With r2SCAN+rVV10, we obtain for rhombohedral As3N(0001) surface (space group R-3m) an electron work function of 4.5 eV.
Calculations on tetragonal Ta5GaSn2(210) surface (space group I4/mcm) with r²SCAN yield an electron work function of 4.2 eV.